Formula  System  Functional  Remark  Removal energy (at the easiest site found, with any ligands taken from the surface) [eV]
initially bare Si(111), with adatoms and rest atoms (2×2), after adsorbing 2.6 F per nm²  removal of one surface atom as SiF(g), 1.53 nm² cell  RPBE//r2SCAN+rVV10  not checked against measurements; a rebuilt layer, which a real surface needn't reach; an upper bound  4.30